DFT results

Ru(C5H7O2)(CO) adsorbed on ruthenium (10-11) (acac: acetylacetonate) was studied in r2SCAN+rVV10//rev-vdW-DF2 (remark: the same calculation in rev-vdW-DF2 missed its lab check), where its formation energy (against Ru(s), CH4(g), H2O(g) and H2(g)) equals 4.97 eV. Rh(C2H4)2Cp adsorbed on Rh(211) was studied in RPBE//rev-vdW-DF2 (remark: the same calculation in rev-vdW-DF2 missed its lab check; some starts fell apart, so it may be short-lived), where its formation energy (against Rh(C2H4)2Cp(g)) equals -0.26 eV and its formation energy (against Rh(s), CH4(g) and H2(g)) equals 11.09 eV. Within HISS, Cl on O's site in amorphous InGaZnO4 of low density (5.53 g/cm³) (at an O site originally bonded to In at 2.14 Å, In at 2.18 Å, In at 2.25 Å, In at 2.26 Å, Fermi level at the conduction band minimum, against ½Cl2 and ½O2) (remark: a learned potential made the glass; not checked against measurements; one site in one model) is found to have a formation energy (charge +1) of 1.16 eV. Within RPBE//rev-vdW-DF2, MoI* on Mo(321) (remark: the same calculation in rev-vdW-DF2 missed its lab check; some starts fell apart, so it may be short-lived) is found to have a formation energy (against Mo(s), HI(g) and H2(g)) of -1.83 eV. Within HSE06 hybrid DFT, an interstitial H defect in the near-interface region of model 3 of the SiO2/Si(001) stack (5.6 Å into the amorphous SiO2 from interface 1, bonded to 1 O at charge +1, bonded to 1 Si at charge -1, Fermi level at the VBM of Si, against H2 molecules) (remark: one site in one model; a lower state of another sort isn't counted; not checked against measurements) is found to have a formation energy (charge 0) of 2.47 eV. Within RPBE//rev-vdW-DF2, SiH3SiH2 on the Co/Si-terminated (100) surface of CoSi (remark: the same calculation in rev-vdW-DF2 missed its lab check) is found to have a formation energy (against SiH4(g) and H2(g)) of -1.50 eV. Within RPBE//rev-vdW-DF2, RuF adsorbed on Ru/Si-terminated CsCl-type RuSi(110) (remark: the same calculation in rev-vdW-DF2 missed its lab check) is found to have a formation energy (against Ru(s), HF(g) and H2(g)) of 0.85 eV. Within RPBE//rev-vdW-DF2, CH3N adspecies on the Si-terminated (011) surface of PtSi (cell axes b < a < c) (remark: the same calculation in rev-vdW-DF2 missed its lab check; the surface itself rearranges) is found to have a formation energy (against CH4(g), NH3(g) and H2(g)) of 1.56 eV. Within HSE06 hybrid DFT, one F atom replacing one O atom in amorphous In-Zn oxide (In:Zn atomic ratio 1:3) (averaged over sites, EF = CBM, ½F2 and ½O2 references) (remark: a learned potential made the glass; not checked against measurements; some sites trap no further electrons) is found to have a formation energy (charge +1) of -1.10 eV. chlorine interstitial (Cl_i) in amorphous In-Zn oxide with In:Zn = 1:1 (three-coordinate chloride site when q = -1, r(In–Cl) = 2.41 Å, r(Zn–Cl) = 2.61 and 2.80 Å, EC − EF = 0, ½Cl2 reference state) was studied in HSE06 (relaxed in HSE06) (remark: a learned potential made the glass; not checked against measurements; one site in one model), where its formation energy (charge -1) equals -0.91 eV. Within r2SCAN+rVV10//rev-vdW-DF2, incoming H atom adsorbed on Ir(111) with 21.3 B per nm² already on the surface (slab area 1.03 × 10⁻¹⁴ cm² per cell) (remark: the same calculation in rev-vdW-DF2 missed its lab check on clean surfaces; the surface itself rearranges; the search may have missed a lower arrangement of the layer) is found to have a formation energy (against H2(g)) of -1.13 eV and a change in adsorption energy from the clean surface (positive if weaker) of -0.51 eV. fluorine substituting for oxygen in amorphous indium gallium zinc oxide (In:Ga:Zn = 1:2:1) (on the site of the oxygen atom that had bonds of 1.84, 1.92 and 2.10 Å to Ga, Zn and In, EF at the bottom of the conduction band, with respect to ½F2 and ½O2) was studied in r2SCAN meta-GGA (remark: a learned potential made the glass; not checked against measurements; one site in one model), where its formation energy (charge +1) equals -0.75 eV. Within r2SCAN meta-GGA, Cl on O's site in amorphous In-Ga-Zn oxide (In:Ga:Zn = 4:2:3) (mean over sites, Fermi level at the conduction band minimum, against ½Cl2 and ½O2) (remark: a learned potential made the glass; not checked against measurements; some of its traps are shallow in r2SCAN, and may ionise in a larger cell) is found to have a formation energy (charge -1) of 3.69 eV. Al(CH3)3Br/Al3Ti(110) (Al-terminated) was studied in RPBE//rev-vdW-DF2 (remark: the same calculation in rev-vdW-DF2 missed its lab check), where its formation energy (against Al(s), HBr(g), CH4(g) and H2(g)) equals 0.90 eV. Within optB88-vdW//rev-vdW-DF2, SiHI* on Cu(111) (remark: the same calculation in rev-vdW-DF2 missed its lab check) is found to have a formation energy (against SiH4(g), HI(g) and H2(g)) of -1.32 eV. chlorine interstitial (Cl_i) in amorphous In-Ga oxide with In:Ga = 1:2 (at a site hosting a chloride anion at q = -1, Cl coordinated to two Ga (2.27 Å, 2.61 Å), EF = EC, ½Cl2 reference) was studied in DD-PBE0 (remark: a learned potential made the glass; not checked against measurements; one site in one model), where its formation energy (charge -1) equals -0.98 eV.